DFT results

## RbCdYBr$_{6}$ [P312]
r²SCAN-L results
formation enthalpy: -1.81 eV atom⁻¹

## Cu$_{3}$SbTeS$_{3}$ [R3m]
PBEsol results
formation enthalpy: -0.17 eV atom⁻¹

## Ta$_{2}$Pd [P4/nmm]
PET-MAD-S 1.6 (machine-learned potential) results
formation enthalpy: -0.23 eV atom⁻¹

## Zr$_{2}$Rh$_{2}$AsP [P$\bar{4}$m2]
LDA results
remark: doubtful: it includes the strain energy of another functional's geometry
formation enthalpy: -1.07 eV atom⁻¹

## CdZnSn2O6 [R3]
LDA results
remark: doubtful: it includes the strain energy of another functional's geometry
formation enthalpy: -1.81 eV atom⁻¹

## Ti$_{2}$InN [R3m]
AM05 results
remark: doubtful: it includes the strain energy of another functional's geometry
formation enthalpy: -1.25 eV atom⁻¹

## K$_{5}$AuBr$_{4}$ [C2/m]
r2SCAN results
formation enthalpy: -1.71 eV atom⁻¹

## Rb4SSe [R-3m]
LDA results
remark: doubtful: it includes the strain energy of another functional's geometry
formation enthalpy: -1.11 eV atom⁻¹

## Cd4S3Te [Pm]
PBEsol results
formation enthalpy: -0.55 eV atom⁻¹

## Ti2Pd3 [C2/m]
RPA@r²SCAN results
formation enthalpy: -0.60 eV atom⁻¹

## Zr6ScGa2P3 [C2/m]
r²SCAN+D3(BJ)-ATM results
formation enthalpy: -0.85 eV atom⁻¹

## SrMn$_{2}$C$_{2}$ [I4/mmm]
SCAN results
remark: doubtful: it includes the strain energy of another functional's geometry
formation enthalpy: -0.09 eV atom⁻¹

## TiSn$_{3}$Te$_{4}$S$_{4}$ [P2/m]
rVV10 results
formation enthalpy: -0.43 eV atom⁻¹

## CsAuH$_{3}$ [I4/mmm]
r2SCAN results
formation enthalpy: -0.26 eV atom⁻¹

## AgHg2InSe3S [Cm]
TPSS results
remark: doubtful: it includes the strain energy of another functional's geometry
formation enthalpy: -0.24 eV atom⁻¹

## Ta$_{4}$NbVC$_{3}$ [P3m1]
r²SCAN+SOC results
formation enthalpy: -0.67 eV atom⁻¹